Task: estimate the vdW-DF3-opt1 result for HfNi2Al5 (I4/mmm) (-4.5% biaxial strain in the (001) plane).
Answer: calculated band-gap energy 0.00 eV

In the lab, Cl6Cs2Sn (Fm-3m) shows a band gap of 3.9 eV (vacancy-ordered double perovskite).
Q: What does HSE03 give for vacancy-ordered double perovskite Cl6Cs2Sn?
A: The calculated direct gap E_g,dir is 3.764 eV.

Q: What does r²SCAN give for orthorhombic Al4CoIrNi2 (Pmmm, No. 47) (remark: doubtful: the cells may be in different spin or electronic states, so their differences needn't come from the stated change)?
A: The DOS within ~0.4 eV of E_F is 0.324 states/eV per atom and the energy relative to the Pmm2 ordering is -13.54 meV atom⁻¹.

Q: What does DFT-LDA give for MgNi2O4 (I41/a) (spins ferromagnetic)?
A: The DOS within ~0.4 eV of E_F is 0.398 states/eV per atom, the spin polarization near the Fermi level is 64.49 % and the maximum atom-resolved spin moment is 0.715 μ_B.

Q: What does HSEsol give for MnSbS2Br (C2/m) (-2% biaxial strain in the (001) plane)?
A: The calculated band-gap energy is 2.05 eV.

Q: What does TPSS give for hexagonal Pt5Yb (P6/mmm, No. 191) (+2.4% uniaxial deformation along [0001])?
A: The atomic volume is 18.2 Å³ per atom.

Task: estimate the PET-OMat-S (machine-learned potential) result for tetragonal MgPb2Te4Zn (I-4, No. 82) (remark: without LO-TO splitting).
Answer: highest phonon wavenumber at q = 0 (without LO–TO splitting) 223 cm⁻¹

Q: What does r²SCAN+D3(BJ) give for trigonal Hf3S2Se4TaTe2 (P3m1, No. 156)?
A: The density ρ is 7.543 g/cm3, the avg. NN distance r_NN is 2.648 Å, the unit-cell edge length a is 3.615 Å and the average distance from the Hf site to its 6 nearest neighbors is 2.693 Å.

Q: What does r²SCAN-L give for rhombohedral Ga5N3P2 (R3m, No. 160)?
A: The DOS within ~0.2 eV of E_F is 0.045 states/eV per atom.

Task: estimate the GGA-PBEsol result for tetragonal FeRhRu2 (I-4m2, No. 119) (remark: not the ground state; without LO-TO splitting).
Answer: highest phonon wavenumber at q = 0 (without LO–TO splitting) 234 cm⁻¹

Q: What does r²SCAN give for tetragonal Li2NaO4W (I-42m, No. 121)?
A: The atomic volume is 11.7 Å³ per atom.

Task: estimate the mBEEF result for CAl4Br6O (R3m) (on the lattice of CAl4Cl6O) (remark: doubtful).
Answer: electron effective mass m* 1.22 m_e